Computed values

* reaction RhCp(CO)2* → Rh(CO)2* + (Cp)* on Rh(211) precovered with 7.9 O per nm², 1.78 nm² cell: RPBE//rev-vdW-DF2 (remark: the layer rearranges into a higher form than its reference, and a lower one may exist) energy of the transition state relative to the gas-phase reactant 1.14 eV
* Ir(100) with adsorbed CH$_2$CC: r²SCAN+rVV10//rev-vdW-DF2 (remark: the same calculation in rev-vdW-DF2 missed its lab check) formation energy (against CH4(g) and H2(g)) 2.71 eV
* gas-phase allyl–chloride exchange CpMo(CO)2(allyl) + BCl$_3$ → CpMo(CO)2Cl + BCl$_2$CH$_2$CHCH$_2$: r²SCAN-D4//ωB97X-D3(BJ) (remark: not checked against measurements) reaction enthalpy at 298 K 82.0 kJ/mol
* short-circuited Co/wz-Al$_{0.75}$Y$_{0.25}$N/Co heterostructure with all layers (0001)-oriented, 8 cation planes thick, ordered alloy with zigzag chains of the rarer cation, hcp Co strained to fit the film, abrupt single-domain model, planes counted from the interface that the polarization points away from: r²SCAN+rVV10 (remark: not checked against measurements) mean cation Bader charge in cation plane 7 2.28 e, mean cation Bader charge in cation plane 8 2.13 e
* Zr-doped 180° (010) domain wall (Zr on the Hf site) in the polar orthorhombic Pca2_1 phase of Hf$_{0.5}$Zr$_{0.5}$O$_2$, with the tetragonal pattern kept and the polar layers in register, cations ordered in planes that alternate along c, at -1% biaxial strain across the polar axis, charge 0, defect at (0, 0, 0) of the non-polar parent's cell, one defect per 53 Å² of wall, wall moving with oxygen staying in its cation tetrahedron: LDA on r²SCAN+rVV10 geometries (remark: not checked against measurements; may be far too low, as this method favours a form midway through the step) barrier for the wall to step through the defect (easier direction) 0.008 eV, barrier for the wall to step through the defect (harder direction) 0.048 eV, barrier for the same area of wall without the defect 0.025 eV
* amorphous In-Ga-Zn oxide (In:Ga:Zn = 3:1:2), O atom (of those within 4 Å) whose 1s level changes most at an O vacancy holding one H (charge -1; with two electrons trapped on metals): LAK on r²SCAN geometries (remark: such values missed their lab check; a learned potential made the glass; most sites may ionize in a larger cell; some sites aren't minima in HSE06; some sites include a lasting rearrangement of the glass; most sites are probably less stable than at charge +1) size of the quadrupole coupling C_Q of ¹⁷O (mean over 22 sites) 3.30 MHz, size of the quadrupole coupling C_Q of ¹⁷O (lowest of 22 sites) 1.38 MHz, size of the quadrupole coupling C_Q of ¹⁷O (highest of 22 sites) 5.01 MHz, scatter (1σ) of the size of the quadrupole coupling C_Q of ¹⁷O (over 22 sites) 1.16 MHz, size of the quadrupole coupling C_Q of ¹⁷O (mean over the 4 sites where it's bonded to 2 In and 1 Ga) 4.16 MHz, size of the quadrupole coupling C_Q of ¹⁷O (mean over the 3 sites where it's bonded to 2 In, 1 Ga and 1 Zn) 1.93 MHz
* α-AlF3 in R-3c, Br on F's site, with the pure elements as reservoirs: r²SCAN with HSE06 band edges (remark: not checked against measurements) formation energy with Fermi level in mid gap 5.83 eV, most stable charge with Fermi level in mid gap 0.00 e
* gaseous i-C3F7I, name: heptafluoro-2-iodopropane: G0W0@ωB97X-D3(BJ)//ωB97X-D3(BJ) binding energy of occupied level 1 (counted from the highest, with levels of like energy grouped) 10.8 eV, binding energy of occupied level 2 (counted from the highest, with levels of like energy grouped) 13.2 eV, binding energy of occupied level 3 (counted from the highest, with levels of like energy grouped) 14.1 eV, binding energy of occupied level 4 (counted from the highest, with levels of like energy grouped) 15.9 eV, binding energy of occupied level 5 (counted from the highest, with levels of like energy grouped) 16.3 eV, binding energy of occupied level 6 (counted from the highest, with levels of like energy grouped) 16.7 eV
* V_Ga near the interface of pseudomorphic Al$_{0.25}$Ga$_{0.75}$N on GaN(0001), 4.2 Å into the GaN from interface 2, the N face, (000-1), of GaN against Al0.25Ga0.75N, at a site bonded to 4 N: HSE (remark: one site in one model; a metastable level; a broken-symmetry spin state; this method missed its lab check) transition level above valence band of GaN (+1/0) 0.72 eV, transition level below conduction band of GaN (+1/0) 2.49 eV, transition level above valence band of Al0.25Ga0.75N (+1/0) 0.89 eV, transition level below conduction band of Al0.25Ga0.75N (+1/0) 2.82 eV
* protolysis reaction TiCl$_4$(g) + CH$_3$C(O)OH(g) → Ti(CH$_3$C(O)O)Cl$_3$(g) + HCl(g): r²SCAN-D4 on a saddle from the learned potential OrbMol-v2 (remark: not checked against measurements; DFT didn't confirm this saddle) transition-state electronic energy relative to the separated reactants (singlet path) 2.5 kJ/mol
* c-CeO$_2$(111) (fluorite, Fm-3m, free-standing slab, 6 cation layers), 1×2 cell, bare, doped with 2 Gd for Ce and 1 O vacancy per 102 Å² cell, dopants in the outermost cation layer: one-shot HSE06 on r²SCAN+rVV10 orbitals and geometries (remark: not checked against measurements; the k-mesh can miss a band edge; 4f levels left out) ionisation energy (face near the dopants) 6.82 eV, ionisation energy (far face) 7.13 eV
* bare α-Al2O3(1-102), etch step *AlCl + HCl(g) → *AlCl-Cl + H (on 1 O) (HCl splitting its H-Cl bond; once the site has reacted with 1 HCl), 1.22 nm² cell: rev-vdW-DF2//r²SCAN+rVV10 (remark: not checked against measurements; other bonds change too) reaction energy (from the separated reactants to the product) -1.25 eV
* amorphous indium gallium zinc oxide with an atomic ratio of In:Ga:Zn = 1:3:6, O atom (of those within 4 Å) whose 1s level changes most at an O vacancy (charge +2): LAK ΔSCF on r²SCAN geometries (remark: not checked against measurements; a learned potential made the glass; without the cell's charged background, about 0.2 eV higher per unit of positive charge; some sites aren't minima in HSE06; most sites include a lasting rearrangement of the glass) core-level O 1s binding-energy shift (relative to its element's mean in the defect-free film, mean over 37 sites) 0.36 eV, core-level O 1s binding-energy shift (relative to its element's mean in the defect-free film, lowest of 37 sites) -0.89 eV, core-level O 1s binding-energy shift (relative to its element's mean in the defect-free film, highest of 37 sites) 1.18 eV, core-level O 1s binding-energy shift (relative to its element's mean in the defect-free film, mean over the 4 sites where it's bonded to 2 Ga and 1 Zn) 0.39 eV, core-level O 1s binding-energy shift (relative to its element's mean in the defect-free film, mean over the 3 sites where it's bonded to 2 Ga and 2 Zn) 1.02 eV, core-level O 1s binding-energy shift (relative to its element's mean in the defect-free film, mean over the 3 sites where it's bonded to 1 Ga and 2 Zn) -0.22 eV
* H:Si$_{0.5}$Ge$_{0.5}$(100)-(2×1) with both atoms of every dimer singly H-terminated, surface Ge atom (bonded to 2 H and 2 Ge; 0.1 Å above the adsorbate-free surface's top heavy atom) beside reacted tBuOH (split into C4H9O (on Si) and H (on Ge)), coverage 0.82 per nm²: r²SCAN ΔSCF on r²SCAN+rVV10 geometries (remark: one random arrangement of the alloy; a 3p hole stands in for the 3d one; other products may be lower) core-level Ge 3d5/2 binding energy (from the vacuum level of the adsorbate-free surface, calibrated to one measured line) 34.02 eV, core-level Ge 3d5/2 binding-energy shift (relative to the substrate's own line) 0.39 eV, initial-state part of the Ge 3d5/2 shift (relative to the substrate's own line) -0.01 eV, final-state (screening) part of the Ge 3d5/2 shift (relative to the substrate's own line) 0.40 eV
* amorphous In-Ga-Zn oxide (In:Ga:Zn = 2:1:1), O atom (bonded to 1 In, 1 Ga and 2 Zn; 3.56 Å from the defect) at an O vacancy holding one H (charge -1; as H on metal; the missing O was bonded to 1 In and 2 Ga; nearest metals Ga at 1.9 Å, Ga at 2.0 Å, In at 2.3 Å, In at 3.0 Å and Zn at 3.5 Å): HSE06 on r²SCAN geometries (remark: such values missed their lab check; a learned potential made the glass; it may ionize in a larger cell; metals trap two of the electrons, and in HSE06 such forms are almost never as stable as charge +1) quadrupole coupling C_Q of ¹⁷O 2.79 MHz
* the reactant complex of the gas-phase abstraction Ti(CH3CH(CH3)O)4 + CH3 → Ti(CH3CH(CH3)O)3(CH3C(CH3)O) + CH4, doublet: r²SCAN-D4//ωB97X-D3(BJ) (remark: not checked against measurements) enthalpy at 298 K relative to the separated reactants -4.9 kJ/mol
* hydroxylated (0001) surface of wurtzite ZnO with 5.6 bridging OH groups per nm², surface Zn atom (bonded to 4 O; 1.2 Å below the adsorbate-free surface's top heavy atom; one of 4 alike) beside reacted SiH2Cl2 (split into ClH2Si (on O) and Cl (on Zn)), coverage 0.92 per nm²: HSE06 ΔSCF on r²SCAN+rVV10 geometries (remark: its lab check passed, but had no case like this; the slab has an unscreened polarization field; the slab's own field lowers the top's lines by roughly 0.2 eV against the substrate's; other products may be lower) core-level Zn 2p3/2 binding-energy shift (relative to the substrate's own line) 0.37 eV
* silicon (Si) in Fd-3m, cubic, Si-site Pd impurity at the 30-degree Shockley partial dislocation, Burgers vector 1/6⟨112⟩, line along ⟨110⟩, glide plane (111), core structure: glide set, with its core atoms paired along the line, one defect per 15.4 Å of line: r²SCAN (remark: this method missed its lab check) binding energy to the dislocation (positive if they attract, charge 0) 1.19 eV, binding energy to the dislocation (positive if they attract, charge -1) 1.31 eV
* a-In-Zn-O (cation ratio In:Zn = 2:1), O atom (bonded to 3 In and 2 Zn; 3.30 Å from the defect) at an O vacancy (charge +2; the missing O was bonded to 3 In and 1 Zn; nearest metals In at 2.0 Å, Zn at 2.4 Å, In at 2.5 Å, In at 2.6 Å and Zn at 3.2 Å): r²SCAN (remark: not checked against measurements; a learned potential made the glass; without the cell's charged background, about 0.2 eV higher per unit of positive charge; with the core hole its sign may differ) initial-state O 1s binding-energy shift (relative to its element's mean in the defect-free film) 0.27 eV, initial-state O 1s binding-energy shift (relative to the same atom without the defect) 0.05 eV
* a-In-Ga-O (cation ratio In:Ga = 1:5), Ga atom (bonded to 5 O at 1.89 to 1.98 Å), defect-free, quenched sample 7: r²SCAN with semicore states (remark: such values missed their lab check; a learned potential made the glass) quadrupole coupling C_Q of ⁷¹Ga -18.2 MHz
* Ru in P63/mmc, ordered alloy with Pd on 1 of 16 Ru sites, neutral Ru15Pd cell of symmetry P-6m2, in tension along [0001], other stresses relaxed: r²SCAN (remark: run without spin, though a magnetic state lies lower at the highest stress) volume change (at 12.5% tensile strain) 7.3 %, volume change (at 15% tensile strain) 8.7 %, volume change (at 17.5% tensile strain) 10.2 %
* vapor-phase conversion of WH$_3$Br$_2$ and BH$_3$ into WH$_4$Br and BH$_2$Br by exchange of ligands: collision-limit rate theory on PBE0-D3(BJ)//ωB97X-D3(BJ) (remark: not checked against measurements; no saddle was found, and the real rate may be far lower; one step's saddle wasn't found in DFT; the pair may be trapped as a complex; strong spin-orbit coupling is left out) log10 of an upper bound on the rate constant in cm³ molecule⁻¹ s⁻¹ (100 °C, high-pressure limit) -17.9, log10 of an upper bound on the rate constant in cm³ molecule⁻¹ s⁻¹ (200 °C, high-pressure limit) -15.8, log10 of an upper bound on the rate constant in cm³ molecule⁻¹ s⁻¹ (300 °C, high-pressure limit) -14.4, log10 of an upper bound on the rate constant in cm³ molecule⁻¹ s⁻¹ (400 °C, high-pressure limit) -13.5
* clean (110) surface of GaSb, etch step (*Br)(*Sb)GaBr2 → the surface without it + GaBr3(g) (GaBr3 leaving; once the site has reacted with 3 Br2), 1.58 nm² cell: r²SCAN+rVV10 (remark: not checked against measurements; other bonds change too) reaction energy (to the separated products) 0.66 eV
* α-quartz SiO2(10-10) with 7.6 vicinal silanols per nm², etch step (*O)SiF3 + HF(g) → *OH + SiF4(g) (HF breaking the last Si-O back bond, with a neighbouring group of the surface as the proton's relay; once the site has reacted with 2 HF), 1.31 nm² cell: RPBE//r²SCAN+rVV10 (remark: r2SCAN+rVV10 missed its lab check on barriers; a better way to the gas may need less; a higher saddle may lie on the way; other bonds change too; the saddle covers only a later part of the step) overall barrier (largest rise from any state to a later one, desorption included) 1.02 eV
* Ge(100)(2×1) with two H atoms per dimer (one on each Ge), etch step (*Ge)2GeF2 + HF(g) + HF(g) → (*Ge)GeF3 + *GeH + HF(g) (HF breaking the Ge-Ge back bond, with a second HF as the proton's relay; once the site has reacted with 1 HF), 1.28 nm² cell: transition-state theory on RPBE//r²SCAN+rVV10 (remark: r2SCAN+rVV10 missed its lab check on barriers; a lower path may exist) log10 of the rate constant of crossing the barrier in s⁻¹ (from the adsorbed state, 25 °C) -21.7, log10 of the rate constant of crossing the barrier in s⁻¹ (from the adsorbed state, 250 °C) -6.9
* V-doped Σ3 (112)[1-10] symmetric tilt grain boundary in bcc Mo, one solute atom per 0.73 nm²: GGA-PBEsol (remark: only its sign in r2SCAN was checked against measurements) Rice-Wang change in the work of separation per solute atom (negative if embrittling) (solute at its most stable site on either fracture surface) -0.17 eV
* bare β-Si3N4(0001), Hf atom (bonded to 3 N and C, and to 3 N of the surface) of intact adsorbed HfCp(NMe2)3, coverage 0.67 per nm²: HSE06 ΔSCF on r²SCAN+rVV10 geometries (remark: its lab check passed, but had no case like this; the surface is metastable, as it has a lower form; partly dissociated, with a bond stretched by over 18%; its calibration, in a metal, may not carry over; at best metastable, as a reacted form is lower; less sure, as electrons probably drifted into a level that the hole pulls down; less sure for a transition metal in a compound) core-level Hf 4f7/2 binding energy (from the vacuum level of the adsorbate-free surface, calibrated to one measured line) 22.25 eV
* slab model of the orthorhombic Pca21 HfO$_2$ (101) surface (free-standing, 8 cation layers), polar axis c, with 3 HCl taken up on each face per 36 Å² cell: r²SCAN+rVV10 (remark: not checked against measurements; it may have no barrier to the lower form; only metastable) effective coordination number in cation layer 7 (counted from the polarization's positive face) 6.6, effective coordination number in cation layer 8 (counted from the polarization's positive face) 6.2
* amorphous Ga-Zn oxide (Ga:Zn = 2:1), O atom (bonded to 3 Ga and 1 Zn; to 2 Ga and 1 Zn without the defect; 3.80 Å from the defect) at an O vacancy holding two H (charge 0; as two H on metals; the missing O was bonded to 2 Ga and 1 Zn; nearest metals Ga at 2.0 Å, Zn at 2.0 Å, Ga at 2.3 Å, Ga at 3.2 Å and Ga at 3.2 Å): r²SCAN (remark: not checked against measurements; a learned potential made the glass; with the core hole its sign may differ) initial-state O 1s binding-energy shift (relative to its element's mean in the defect-free film) 0.21 eV, initial-state O 1s binding-energy shift (relative to the same atom without the defect) 0.59 eV
* hydroxylated bixbyite Y2O3(111), with 3.1 bridging OH per nm², etch step *Y + *OH + HF(g) + NH3(g) → *Y-F + H2O(g) + NH3(g) (HF turning OH into H2O, with NH3 as the proton's relay), 1.94 nm² cell: rev-vdW-DF2//r²SCAN+rVV10 (remark: not checked against measurements) reaction energy (from the separated reactants to the separated products) -0.60 eV
* interstitial H in a non-crystalline In-Ga-Zn mixed oxide (In:Ga:Zn = 2:2:1 by moles of metal): HSE06 (relaxed in HSE06) (remark: a learned potential made the glass; the activation energy is too high, to judge by measurements) standard deviation over samples of the long-range migration barrier from the deepest site (charge +1) 0.15 eV
* pristine Ta(110), ordered monolayer of the alkyne C12H5F17 (R-C≡CH → RCC* + ½ H2, R = 1H,1H,2H,2H-perfluorodecyl), 2.61 molecules per nm², 1 per cell: rev-vdW-DF2 (remark: not checked against measurements) reaction energy per molecule (from the uncoated surface and the gas, negative if favourable) -4.60 eV, reaction energy per area (from the uncoated surface and the gas, negative if favourable) -12.0 eV/nm², work function of the uncoated surface 5.06 eV